## KAgVF6 (space group No. 216), on the lattice of KNaVF6
GGA-PBE results
net magnetic moment μ: 0.11 Bohr magnetons per atom